[r2SCAN+rVV10] Nb₃S₄ (C2/m): ΔEf = -1.27 eV atom⁻¹
[r2SCAN+U] Fe₂Na₂F₇ (Imma): ΔEf = -2.76 eV atom⁻¹